Computed values

DFT-PBEsol run on TiIrSi4 [Amm2] finished: enthalpy of formation = -0.38 eV/atom
revTPSS run on RuPd2Pt3Si3 [Amm2] (remark: doubtful: it includes the strain energy of another functional's geometry) finished: enthalpy of formation = -0.65 eV/atom
DFT-r2SCAN run on CrTiCN [#8] (remark: doubtful: it includes the strain energy of another functional's geometry) finished: enthalpy of formation = -0.93 eV/atom
DFT-PBEsol run on Co3Al4 [#12] finished: enthalpy of formation = -0.24 eV/atom
AM05 run on ordered Ta0.5Nb0.5MoC [#156], P3m1-ordered, unlike-pair fraction 30% (remark: doubtful: it includes the strain energy of another functional's geometry) finished: enthalpy of formation = -0.40 eV/atom
AM05 run on InCuO [#28] (remark: doubtful: it includes the strain energy of another functional's geometry) finished: enthalpy of formation = -0.38 eV/atom
DFT-PBE run on KLaBiTaO6 [#99] (remark: doubtful: it includes the strain energy of another functional's geometry) finished: enthalpy of formation = -2.41 eV/atom
PBE+D3(BJ) run on InAuO [Cmme] finished: enthalpy of formation = -0.23 eV/atom